DFT results

Compound & System & Method & Remark & a$_{iso}$ (177Hf, atom with the most spin, q = -1) [MHz] \\
\hline
an O vacancy with 2 N in place of 2 O beside it near the interface of monoclinic HfO2(001) on amorphous SiO2 & 0.7 Å into the monoclinic HfO2 from interface 1 & DFT-HSE06 & one site in one model; this method missed its lab check & 258.8 \\